DFT results

La$_3$AuS$_6$ in P-1 | HSE | lattice constant a: 4.564 Å | lattice constant b: 6.849 Å | lattice constant c: 8.544 Å | density: 5.158 g/cm³ | mean distance to the nearest neighbour: 2.599 Å | shortest distance between two atoms: 2.354 Å